Calculated properties

| crystal | symmetry | system | functional | remark | result |
|---|---|---|---|---|---|
| Ca3Ir(CN)3 | No. 176 | (10-10)-oriented surface, N termination above Ca, from the bulk band edges | r²SCAN | - | conduction band minimum below the vacuum level 2.4 eV |
| SrSiS3 | No. 12 | (100)-oriented surface, Sr termination above 2 S | r²SCAN | - | height of occupied surface states above the valence-band maximum (VBM) 0.49 eV; mean of the two principal surface stresses (tension positive) -0.5 N/m |
| Ca5Te3O14 | No. 64 | (110)-oriented surface, Ca termination above a half layer of Ca2O2 and O, from the bulk band edges | r²SCAN | - | conduction band minimum below the vacuum level 2.9 eV |
| BeSnAsP | I212121 | O on As's site | r2SCAN with HSE06 band edges | - | unpaired electron count at charge +1 0.00; unpaired electron count at charge 0 1; unpaired electron count at charge -1 0.00; unpaired electron count at charge -2 1 |
| BaBiO2I | Cmcm | (110) surface, ending in Ba over I, from the bulk band edges | r²SCAN | - | E_vac − E_VBM 4.6 eV |
| tetragonal BaCu2S2 | - | (103)-oriented surface, Cu termination above S | r²SCAN | - | height of occupied surface states above the valence-band maximum (VBM) 0.39 eV; mean of the two principal surface stresses (tension positive) 0.7 N/m |
| Dy2OS2 | No. 62 | S vacancy, site 4c at 0.4 0.25 0.01 | r2SCAN with HSE06 band edges | further charges may be stable; 4f levels left out | ε(+2/+1) − E_v 2.02 eV; E_c − ε(+2/+1) 1.11 eV; ε(+1/0) − E_v 2.74 eV; E_c − ε(+1/0) 0.39 eV |
| AuAsOS | P21 | N on O's site, site 2a at 0.3 0.63 0.62 | r2SCAN with HSE06 band edges | further charges may be stable | ε(0/−1) − E_v 1.02 eV; E_c − ε(0/−1) 1.85 eV |
| MgSi0.625Ge0.375As2 | No. 122 | randomly mixed alloy | r²SCAN | - | ΔE_f -0.4 eV atom⁻¹ |
| brookite TiO2 | Pbca | C on O's site, site 8c at 0.18 0.51 0.35 | HSE06 | further charges may be stable | ε(+4/−2) − E_v 3.13 eV; E_c − ε(+4/−2) 0.74 eV |
| Nb3Se4 | No. 176 | (21-30)-oriented surface, Nb termination above Se, Se, Nb, Se, Nb, Nb, Se, Se, a half layer of Se and Se and, on the other side, a half layer of Se termination above Nb, Se, Nb, Nb, Se, 2 Se, Se, Nb and Nb | r²SCAN | - | avg. surface energy γ_s 0.78 J/m²; mean tensile surface stress averaged over in-plane directions 0.5 N/m |
| 3R-WS2 | R3m | interstitial H, in the growth that favours it most | r2SCAN+rVV10 with HSE06 band edges | - | charge-state +1 formation energy (E_F at the VB maximum) 1.48 eV; charge-state 0 formation energy (E_F at the VB maximum) 2.59 eV; charge-state -1 formation energy (E_F at the VB maximum) 3.88 eV |
| YScO2(O2) | No. 8 | substitutional F impurity at the O site, site 2a at 0.59 0 0.76, in equilibrium with the phases into which the crystal would decompose | r2SCAN with HSE06 band edges | - | charge-state +1 formation energy (E_F at the VB maximum) -0.46 eV; charge-state 0 formation energy (E_F at the VB maximum) 1.37 eV; charge-state -1 formation energy (E_F at the VB maximum) 3.35 eV |
| Mn3(PO4)2 | P21/c | (10-2) surface, ending in O over MnO, from the bulk band edges | HSE06 | - | conduction band minimum below the vacuum level 2.6 eV |
| Na(H3PO4)(HSO4) | No. 4 | (001)-oriented surface, H termination above O, O and P | r2SCAN+rVV10 | - | specific surface energy 0.3 J/m² |
| AgAuTeSe3 | No. 11 | substitutional I impurity at the Se site, site 4f at 0.06 0.01 0.29 | HSE06 | further charges may be stable | ε(+1/0) − E_v 0.20 eV; E_c − ε(+1/0) 0.02 eV |
| Ba6SrZr(BO3)6 | No. 148 | B vacancy | r2SCAN with HSE06 band edges | further charges may be stable | ε(+2/+1) − E_v 0.63 eV; E_c − ε(+2/+1) 5.24 eV; ε(+1/0) − E_v 1.45 eV; E_c − ε(+1/0) 4.43 eV; ε(0/−1) − E_v 2.32 eV; E_c − ε(0/−1) 3.55 eV |
| CaMn(BO3)2 | No. 148 | (10-11)-oriented surface, O termination above a half layer of Ca and B | r2SCAN+U | - | theoretical energy gap at the surface 1.19 eV |
| CdSiP1.25As0.75 | No. 122 | randomly mixed alloy | r²SCAN | - | mean nearest-neighbor Cd–As bond distance 2.64 angstrom; mean nearest-neighbor Cd–P bond distance 2.58 angstrom; mean nearest-neighbor Si–As bond distance 2.35 angstrom; mean nearest-neighbor Si–P bond distance 2.26 angstrom |
| caesium tetrachlorogallate | No. 62 | (100)-oriented surface, Cl termination above Cs | r2SCAN+rVV10 | - | outward displacement of the outermost Cl atoms relative to the slab centre 0.13 angstrom |
| Ba6NiPd | No. 163 | (0001)-oriented surface, Ni termination above 3 Ba | r²SCAN | - | workfunction 2.9 eV |
| DyPS4 | No. 142 | S self-interstitial | r2SCAN with HSE06 band edges | further charges may be stable; 4f levels left out | ε(+2/0) − E_v 0.87 eV; E_c − ε(+2/0) 2.34 eV; ε(0/−2) − E_v 2.48 eV; E_c − ε(0/−2) 0.73 eV |
| FeAl6 | Cmcm | dilute Sn solute | r²SCAN | it replaces Al | ΔH_sol at saturation 1.26 eV; volume change of the host lattice 7.7 Å³ per solute atom |
| MnSnF6 | No. 148 | (01-12)-oriented surface, F termination above 2 F, from the bulk band edges | HSE06 | - | conduction band minimum below the vacuum level 4.8 eV |